{"compound": "CrZn₄", "system": "film with its surfaces parallel to the (110) planes, around 13 Å thick, {210} surface in the parent cubic setting, substitutional Ag on the outermost Zn sites", "method": "GGA-PBEsol", "magnetic moment [μB/atom]": 0.71}
{"compound": "MoCo₂Al", "space_group": "Fm-3m, cubic", "system": "(110) facet, 6.2 Å thick", "method": "GGA-PBEsol", "magnetic moment [μB/atom]": 0.08}
{"compound": "Zr₃Cr₂N₅", "space_group": "C2/m, monoclinic", "method": "GGA-PBEsol", "magnetic moment [μB/atom]": 0.38}
{"compound": "NiV₂O₆", "space_group": "C2/c, monoclinic", "method": "mBEEF", "magnetic moment [μB/atom]": 0.22}
{"compound": "CrCoPt₂", "space_group": "P4/mmm, tetragonal", "method": "HISS", "magnetic moment [μB/atom]": 1.57}
{"compound": "ScFe4P2", "space_group": "P42/mnm", "system": "(001) surface, 7.0 Å film", "method": "GGA-PBEsol", "magnetic moment [μB/atom]": 0.87}
{"compound": "RuRhCoAl", "space_group": "P3m1", "system": "(11-20) surface, 8.2 Å film", "method": "r²SCAN", "magnetic moment [μB/atom]": 0.86}
{"compound": "Fe3CoNi6", "space_group": "P21/m", "system": "(010) surface, 4.0 Å film", "method": "r²SCAN", "magnetic moment [μB/atom]": 1.53}
{"compound": "Mn₃Ge", "space_group": "Pm-3m, cubic", "method": "WC", "magnetic moment [μB/atom]": 1.28, "measured": "Mn3Ge (D0_22, I4/mmm): saturation moment per atom 0.23 μB (298 K, composition Mn3.4Ge)"}
{"compound": "Cs₂UBr₆", "space_group": "Fm-3m, cubic", "method": "PBEsol+SOC", "magnetic moment [μB/atom]": 0.18}
{"compound": "Hf₂CoNi₆", "system": "film with its surfaces parallel to the (001) planes, ≈12-Å-thick layer, indices in the ordered crystal's lattice basis", "method": "GGA-PBEsol", "magnetic moment [μB/atom]": 0.15}
{"compound": "CeOBiS₂", "space_group": "P4/nmm, tetragonal", "method": "optPBE-vdW", "magnetic moment [μB/atom]": 0.14}
{"compound": "rutile MoO₂", "space_group": "P4₂/mnm, tetragonal", "system": "(101) facet, 5.2 Å thick", "method": "LDA", "magnetic moment [μB/atom]": 0.00}
{"compound": "Tl₂ReCl₂Br₄", "space_group": "C2/m, monoclinic", "system": "(001) facet, 5.9 Å thick", "method": "GGA-PBEsol", "remark": "not the ground state", "magnetic moment [μB/atom]": 0.33}
{"compound": "CoIn", "space_group": "P6/mmm, hexagonal", "method": "HISS", "magnetic moment [μB/atom]": 0.84}
{"compound": "L12 Fe₃Pt", "space_group": "Pm-3m, cubic", "method": "r²SCAN", "magnetic moment [μB/atom]": 2.34, "measured": "saturation moment per atom 2.2 μB (Cu3Au (L1_2) type, ordered, extrapolated to 0 K, magnetization)"}